Pd12Sn3Bi (P4/mmm), neutral Pd vacancy (site 1 of 5), 32-atom cell by r²SCAN => density of states within about 0.4 eV of the Fermi energy 0.310 states/eV per atom
Ba3MgTaNbO9 (P3m1, #156), Nb_i[0] defect, 30-atom cell by r²SCAN+D3(BJ) => total magnetization of the cell 3 μ_B, max. atomic spin moment ms 1.271 μ_B
scandium monotelluride (P63/mmc, #194), S_Te defect (site 2 of 2), 25% S by PBEsol (remark: doubtful: the average over energy may be far from the value at the Fermi level itself, and can even change the other way) => density of states within about 0.4 eV of the Fermi energy 0.663 states/eV per atom
wurtzite ZnO (P63mc), Nb substituting for Zn, 1 in 18 by PBEsol+DMFT => maximum long-time d-shell magnetic moment in the paramagnetic phase 1.851 μ_B, highest instantaneous on-site magnetic moment of the d electrons 2.104 μ_B
Ba3Cu3Si2 (barium copper silicide) (R-3m, #166), V_Ba[0] defect (14-fold site), 32-atom cell by HSE06 => density of states within about 0.4 eV of the Fermi energy 0.287 states/eV per atom
LiRh4GaO8 (lithium rhodium gallium oxide) (F-43m, #216), Rh_Ga[0] defect, 56-atom cell, from the pure elements by BLYP (remark: doubtful: it includes the strain energy of another functional's geometry) => E_f 3.68 eV
AuTlBr4 (gold thallium bromide) (C2/m, #12) by r²SCAN+rVV10 (remark: doubtful) => hole effective mass (harmonic mean over directions) 1.210 m_0
IrCo (P-6m2), (11-20) surface, 4.0 Å film by HISS => theoretical band gap 0.00 eV
In2AsBi(110) slab (I-42d, #122), 4.6 Å film by r²SCAN => E_vac − E_VBM 4.90 eV
Mg-Sc-Zn compound MgSc2Zn (P4mm, #99), (110) surface plane, 6.6 Å film by AM05 => density of states within about 0.2 eV of the Fermi energy 1.117 states/eV per atom
dihafnium nitride(010) slab (Pnnm, #58), 10.9 Å film by r²SCAN+D3(BJ)+SOC => density of states within about 0.2 eV of the Fermi energy 0.619 states/eV per atom
Ti-Co-Pd compound Ti4Co3Pd (R-3m, #166) by LDA => density of states within about 0.4 eV of the Fermi energy 1.396 states/eV per atom, spin polarization near EF 0.66 %, max. atomic spin moment ms 0.207 μ_B
In5GaSb6 (indium gallium antimonide) (C2, #5), (100) surface plane, 6.8 Å film by r²SCAN+D4 => γ_surf 0.56 J/m²
Ba-Pt-Al compound BaPt4Al4 (I4/m, #87), (101) surface plane, 8.2 Å film by PBEsol (remark: doubtful) => density of states within about 0.2 eV of the Fermi energy 0.412 states/eV per atom
Sc-Ni-Au compound Sc3NiAu2 (P-3m1, #164), (10-10) surface plane, 8.0 Å film by r²SCAN => average nearest-neighbor distance 2.661 angstrom, height difference between the highest and lowest nuclei in the film 6.729 angstrom, min. internuclear distance 2.483 angstrom
MgLaNi2Si2 (P-3m1) by PBEsol => density of states within about 0.2 eV of the Fermi energy 0.637 states/eV per atom, G_Hill 62.38 GPa, VRH Young's modulus 157.4 GPa, c11 214.1 GPa, c12 68.30 GPa, c13 62.42 GPa
Sc2Rh5CuB2 (P4/mbm), Ni substituting for Cu, 1 in 4 by PBEsol => density of states within about 0.4 eV of the Fermi energy 0.551 states/eV per atom
KLi2LuSb2 (potassium lithium lutetium antimonide) (P-3m1, #164), (11-20) surface plane, 9.2 Å film by HSEsol => theoretical minimum direct band gap 1.594 eV
Ir-Pd compound IrPd7 (Fm-3m, #225), V_Ir[0] defect, 32-atom cell by PBEsol => density of states within about 0.4 eV of the Fermi energy 1.671 states/eV per atom
Ta8BP3 (P422, #89) by r²SCAN => ρ 14.31 g/cm3, average nearest-neighbor distance 2.519 angstrom, a 5.937 angstrom, cell length c 5.108 angstrom, average bond length from B to its 10 closest atoms 2.518 angstrom, average bond length from P to its 10 closest atoms 2.565 angstrom
V-Pd-Au compound VPdAu (I4mm, #107), (110) surface plane, 7.8 Å film by r²SCAN => theoretical band gap 0.00 eV
Ba2Ag2HfS5 (P-1) by PBEsol => mean atomic volume 22.9 Å³ per atom
BiSeO3Cl (P212121), neutral Se vacancy, 24-atom cell by PBEsol => total magnetization of the cell 2 μ_B, max. atomic spin moment ms 0.664 μ_B
MgYCu2 (Fm-3m) by rev-vdW-DF2 => theoretical band gap 0.00 eV